## bixbyite (Ia-3) In$_{2}$O$_{3}$ with a hydroxylated (111) face carrying bridging OH at an areal density of 3.4 nm⁻², Sn atom (in C4H13N2OSn; bonded to O and 2 N, and to 2 O of the surface) of the adsorbed product of the step O-Sn(NMe2)3* + H2O → O-Sn(NMe2)2(OH)* + HNMe2 (earlier: Sn(NMe2)4 binds at O-H and loses NMe2 as HNMe2), adsorbed at an areal density of 0.56/nm²
r2SCAN ΔSCF on r2SCAN+rVV10 geometries results
remark: its lab check passed, but had no case like this; its calibration, in a metal, may not carry over; the product may have lower forms
Sn 3d5/2 BE (vs. E$_{vac}$ of the adsorbate-free surface, one-point calibration to experiment): 490.38 eV

## hydroxylated rutile SnO$_{2}$(110) (OH_t 4.7 nm⁻², OH_br 4.7 nm⁻²), surface Sn atom (bonded to 5 O, and to O of the adsorbate; 1.9 Å below the adsorbate-free surface's top heavy atom) beside the adsorbed product of the step OH* + AcOH → OAc* + H2O, adsorbed at an areal density of 0.78/nm²
PBEsol ΔSCF on r2SCAN+rVV10 geometries results
remark: its lab check passed, but had no case like this; its calibration, in a metal, may not carry over; the product may have lower forms
Sn 3d5/2 BE (vs. E$_{vac}$ of the adsorbate-free surface, one-point calibration to experiment): 492.00 eV

## (101)-oriented α-cristobalite SiO$_{2}$ with surface concentrations of 2.4 × 10¹⁴ OSi(CH3)3/cm² and 2.4 × 10¹⁴ OH/cm², Sn atom (in a molecule with no bond to the surface; bonded to 4 N) of intact adsorbed Sn(NMe2)4, adsorbed at an areal density of 0.61/nm²
HSE06 ΔSCF on r2SCAN+rVV10 geometries results
remark: its lab check passed, but had no case like this; one of several forms of this termination; its calibration, in a metal, may not carry over; at best metastable, as a reacted form is lower
Sn 3d5/2 BE (vs. E$_{vac}$ of the adsorbate-free surface, one-point calibration to experiment): 491.31 eV